{"compound": "h-boron nitride", "space_group": "P63/mmc", "system": "interstitial C", "method": "hybrid DFT (HSE06)", "distance from the C atom to its nearest neighbour, N (charge +2) [Å]": 1.33, "distance from the C atom to its nearest neighbour, N (charge +1) [Å]": 1.40, "distance from the C atom to its nearest neighbour, N (charge 0) [Å]": 1.44, "distance from the C atom to its nearest neighbour, B (charge -1) [Å]": 1.51, "distance from the C atom to its nearest neighbour, B (charge -2) [Å]": 1.49}
{"compound": "monoclinic InAl7N8", "space_group": "Cm", "system": "substitutional C impurity at the In site, ordered alloy", "method": "DFT (r2SCAN)", "distance from the C atom to its nearest neighbour, N (charge +1) [Å]": 1.57, "displacement of the C atom from the lattice site (charge +1) [Å]": 0.03, "distance from the C atom to its nearest neighbour, N (charge 0) [Å]": 1.47, "displacement of the C atom from the lattice site (charge 0) [Å]": 0.65, "distance from the C atom to its nearest neighbour, N (charge -1) [Å]": 1.58, "displacement of the C atom from the lattice site (charge -1) [Å]": 0.96}